Q: What does r2SCAN + SOC give for Ag5InF8 (#12) (remark: The undoped crystal's own electrons and holes change the coefficient by 10 μV/K or more up to 10¹⁸ per cm³ at 600 K and up to 10²⁰ at 900 K, and the second set's often at heavier doping and lower temperature too. Those values, of which some even have their sign reversed, hang on the gap, and on giving electrons and holes the same relaxation time. r2SCAN usually makes a gap too narrow. HSE06 gives these bands a gap of 2.23 eV; The holes are so heavy that they may hop rather than move in bands, which the calculation assumes)?
A: The intrinsic conductivity per unit relaxation time (σ/τ) along the best-conducting principal axis at T = 600 K is 0.0063 ×10¹⁸ per Ω m s, the intrinsic conductivity per unit relaxation time (σ/τ) along the best-conducting principal axis at T = 900 K is 0.15 ×10¹⁸ per Ω m s, the undoped σ/τ along the second-best conducting axis at 600 K is 0.0056 ×10¹⁸ per Ω m s, the undoped σ/τ along the second-best conducting axis at 900 K is 0.14 ×10¹⁸ per Ω m s, the undoped electrical conductivity normalised by relaxation time τ (third principal axis, 600 K) is 0.0048 ×10¹⁸ per Ω m s and the undoped electrical conductivity normalised by relaxation time τ (third principal axis, 900 K) is 0.12 ×10¹⁸ per Ω m s.